Within r2SCAN, In₂O₃ (cubic, Ia-3) with a substitutional I content of 4.8×10²⁰/cm³ (1.04% of O lattice sites) (periodically repeated neutral dopants, lattice constants fixed at the undoped r2SCAN values) (remark: the same calculation in HSE06 missed its lab check) is found to have an optical effective mass change with SOC relative to the value without SOC (undoped host, rigid bands, equal electron count) of 0.0 %.

Within r2SCAN, InSb (space group F-43m) doped with 4.5×10²⁰ cm⁻³ C occupying 3.12% of the Sb sublattice (periodic doping with neutral atoms, cell held at the pristine r2SCAN+rVV10 size and shape) (remark: the same calculation in HSE06 missed its lab check) is found to have a relative spin-orbit correction to the hole conductivity mass (host bands held rigid, equal hole density) of 25 %.

Within r2SCAN, heavily C-doped InN (P6₃mc) at a doping level of 8.9×10²⁰ cm⁻³ (2.78% of In replaced) (periodic array of neutral dopants, at the undoped r2SCAN lattice, site symmetry m) (remark: the same calculation in HSE06 missed its lab check) is found to have an optical effective mass change with SOC relative to the value without SOC (undoped host, rigid bands, equal electron count) of 0.0 %.

Within r²SCAN on r²SCAN+rVV10 geometries, Cl-doped γ-InSe (space group R3m), 3.12% Cl on the Se sublattice, 5.3×10²⁰ cm⁻³ (bulk layered crystal, periodic array of neutral dopants, site beside 3 In (in its layer's upper half, along z), at the undoped r2SCAN+rVV10 lattice) (remark: the same calculation in HSE06 missed its lab check) is found to have an optical effective mass change with SOC relative to the value without SOC (undoped host, rigid bands, equal electron count) of 1 %.